Relaxed structures from a DFT study of the aqueous oxidation of the Al-As bond of Al(OH)2(H2O)-AsH2 (a cluster model of AlAs) by Br2; 3 further explicit waters, multistep oxidation

They can include metastable forms and fragments. Learned potentials proposed many of the starting structures.

The reactants' complex (1 Al, 1 As, 2 Br, 12 H and 6 O atoms, singlet), relaxed in B3LYP-D4 in a continuum of water:
22
pbc="F F F"
O 0.485 0.611 0.977
Al 1.433 -0.362 -0.298
O 2.558 -1.347 0.61
O 0.344 -1.52 -1.063
As 2.181 1.406 -1.837
Br -3.972 -0.406 -2.231
Br -2.447 1.14 -1.289
O -1.478 -2.647 0.559
O -0.665 2.73 -0.178
O -1.261 -0.675 2.377
H 0.064 1.455 0.66
H 3.2 -0.892 1.172
H -0.097 -1.235 -1.875
H -0.83 -2.256 -0.092
H 3.274 1.932 -0.909
H 3.152 0.523 -2.618
H -1.414 -1.455 1.776
H -2.329 -2.666 0.097
H -1.047 3.511 0.254
H -0.065 3.07 -0.865
H -0.185 0.125 1.575
H -0.902 -1.044 3.198

The products' complex (1 Al, 1 As, 2 Br, 12 H and 6 O atoms, singlet), relaxed in B3LYP-D4 in a continuum of water:
22
pbc="F F F"
O 1.59 -0.984 -2.479
Al 1.261 -1.358 -0.828
O 1.994 -2.641 0.056
O -0.562 -1.497 -0.803
As -1.018 0.188 2.499
Br -1.836 -2.394 2.054
Br -0.632 2.853 2.824
O -1.709 0.682 -1.458
O 1.647 0.125 0.192
O 0.272 2.253 -0.307
H 2.496 -0.783 -2.747
H 1.957 -3.543 -0.29
H -0.993 -1.852 0.016
H -1.08 -0.651 -1.092
H -1.997 0.564 1.399
H -2.089 0.266 3.58
H -1.741 0.808 -2.42
H -1.063 1.348 -1.125
H 1.621 0.024 1.161
H 1.158 0.995 -0.022
H 0.718 2.977 -0.775
H 0.004 2.618 0.567

An intermediate (1 Al, 1 As, 2 Br, 12 H and 6 O atoms, singlet), relaxed in B3LYP-D4 in a continuum of water:
22
pbc="F F F"
O 0.572 1.784 0.126
Al 0.246 0.212 -0.571
O 1.2 -0.883 -1.549
O 0.751 -0.708 1.03
As -2.082 -0.815 0.34
Br -1.634 3.875 -1.421
Br -4.122 -0.495 -0.865
O 1.279 1.31 2.663
O -0.733 0.942 -2.05
O 2.402 -2.579 0.152
H 0.094 2.557 -0.231
H 1.148 -0.818 -2.512
H 1.393 -1.467 0.924
H 1.004 -0.127 1.803
H -2.582 -0.368 1.693
H -2.211 -2.305 0.543
H 0.575 1.504 3.301
H 0.993 1.739 1.813
H -1.162 1.847 -1.963
H -1.236 0.407 -2.685
H 2.029 -3.473 0.133
H 2.077 -2.139 -0.675

An intermediate (1 Al, 1 As, 2 Br, 12 H and 6 O atoms, singlet), relaxed in B3LYP-D4 in a continuum of water:
22
pbc="F F F"
O 0.567 1.008 -1.371
Al 1.116 -0.662 -0.909
O 2.795 -0.927 -1.112
O -0.021 -1.75 -1.616
As 0.593 -0.751 1.593
Br 2.204 3.218 0.17
Br 1.259 -3.167 1.834
O -1.806 1.361 -0.464
O -0.115 1.419 1.718
O -2.52 -1.202 -0.639
H -0.406 1.223 -1.131
H 3.435 -0.352 -0.67
H -1.641 -1.5 -0.983
H 0.181 -2.695 -1.667
H -0.753 -0.996 2.198
H 1.462 -0.321 2.732
H -0.835 1.499 1.046
H -2.454 1.984 -0.826
H 0.61 1.994 1.371
H 1.121 1.766 -1.002
H -2.203 0.445 -0.518
H -2.59 -1.594 0.245

An intermediate (1 Al, 1 As, 2 Br, 12 H and 6 O atoms, singlet), relaxed in B3LYP-D4 in a continuum of water:
22
pbc="F F F"
O -1.523 -0.294 1.059
Al -1.051 0.687 -0.319
O -1.975 1.703 -1.38
O -1.324 -0.841 -1.476
As 1.529 0.387 -1.007
Br 0.83 0.754 3.387
Br 1.672 1.881 -3.024
O -0.373 2.124 0.796
O 1.816 -1.086 0.793
O -0.434 -2.619 0.318
H -1.179 -0.037 1.931
H -2.015 2.647 -1.177
H -1.071 -0.794 -2.413
H -0.753 -3.489 0.603
H 2.147 -0.766 -1.745
H 2.727 1.035 -0.375
H 0.139 2.847 0.393
H 0.101 1.849 1.634
H 1.113 -1.769 0.68
H 1.56 -0.587 1.605
H -0.986 -1.696 -1.102
H -0.951 -1.936 0.821

The products' complex (1 Al, 1 As, 2 Br, 12 H and 6 O atoms, singlet), relaxed in B3LYP-D4 in a continuum of water:
22
pbc="F F F"
O 2.312 -1.134 -1.929
Al 1.304 -0.541 -0.626
O 1.738 -0.309 1.053
O -0.426 -0.045 -1.131
As -2.181 -0.354 1.861
Br -1.579 -3.036 1.925
Br -2.561 2.302 2.151
O -1.33 2.36 -0.941
O 1.837 1.346 -0.947
O 0.659 -2.372 -0.352
H 2.865 -0.502 -2.405
H 1.579 -1.04 1.664
H -1.17 -0.633 -0.922
H -0.761 0.917 -1.06
H -2.835 -0.547 3.224
H -0.803 -0.142 2.466
H -0.623 3.021 -1.015
H -1.683 2.464 -0.029
H 1.489 2.023 -0.341
H 1.745 1.71 -1.844
H -0.026 -2.581 0.332
H 0.449 -2.906 -1.136
